First-principles data

Compound  Space group  System  Theory  Remark  Result
monoclinic ZrO2  P21/c  Mo-on-Zr substitution (MoZr), charge +1, spin 1/2, about C1 symmetry, nucleus: Zr with 7 O at 2.03 to 2.28 Å, 3.32 Å from the atom with the most spin  r2SCAN on HSE06 geometries  not checked against measurements  C_Q(⁹¹Zr) -25.2 MHz
HfZrO4  Pc  Al-on-Zr substitution complexed with an Y-on-Hf substitution (AlZr–YHf), polar orthorhombic phase, Hf and Zr in alternate (001) planes, charge -1, spin 1/2, about C1 symmetry, nucleus: Zr with 7 O at 2.02 to 2.40 Å, 2.4 Å from the atom with the most spin  r2SCAN on HSE06 geometries  this charge is never the stable one  C_Q(⁹¹Zr) -33.9 MHz; Voronoi atomic spin population ρ -0.011 electrons
ZrSiO4  I41/amd  vacancy of Zr, charge -1, spin 1/2, about C1 symmetry, nucleus: Zr with 8 O at 1.98 to 2.38 Å, 2.38 Å from the atom with the most spin  HSE06  this charge is never the stable one; the state is in doubt  C_Q(⁹¹Zr) -48.7 MHz; quadrupole asymmetry parameter 0.74; Voronoi atomic spin population ρ -0.009 electrons; integrated s spin density inside the atomic PAW sphere -0.002 electrons; p-projected spin magnetization within the atom's PAW sphere -0.001 electrons; N_d↑ − N_d↓ in the atom's PAW sphere -0.006 electrons
alpha-quartz SiO2  P3221  Zr-on-Si substitution complexed with interstitial Cu (Zr_Si–Cu_i), charge +2, spin 1/2, about C1 symmetry, nucleus: Zr with 4 O at 1.88 to 2.06 Å, part of the defect, 3.0 Å from the atom with the most spin  PBEsol on HSE06 geometries  not checked against measurements  C_Q(⁹¹Zr) -83.1 MHz
monoclinic HfO2  P21/c  Y on Hf's site next to Zr on Hf's site, charge +1, spin 1, about C1 symmetry, nucleus: Zr with 7 O at 2.00 to 2.27 Å, part of the defect, 3.65 Å from the atom with the most spin  DD-PBE0 on HSE06 geometries  the sign means little, as η is near 1  C_Q(⁹¹Zr) -27.5 MHz
hexagonal La2O3  P-3m1  Zr on La's site next to interstitial O, charge 0, spin 1/2, about Cs symmetry, nucleus: Zr with 5 O at 2.01 to 2.13 Å, part of the defect, 3.33 Å from the atom with the most spin  PBEsol on HSE06 geometries  this charge is never the stable one  C_Q(⁹¹Zr) 54.5 MHz; Voronoi atomic spin population ρ 0.004 electrons
wurtzite AlN  -  Ge-on-Al substitution complexed with a Zr-on-Al substitution (GeAl–ZrAl), charge +1, spin 1/2, about Cs symmetry, nucleus: Zr with 5 N at 2.04 to 2.71 Å, part of the defect and with the most spin  r2SCAN on HSE06 geometries  not checked against measurements; this charge is never the stable one  C_Q(⁹¹Zr) -26.7 MHz
sapphire (Al2O3)  -  Si-on-Al substitution complexed with a Zr-on-Al substitution (SiAl–ZrAl), charge -1, spin 1/2, about C1 symmetry, nucleus: Zr with 6 O at 2.10 to 2.23 Å, part of the defect and with the most spin  DD-PBE0 on HSE06 geometries  not checked against measurements; this charge is never the stable one  C_Q(⁹¹Zr) 28.7 MHz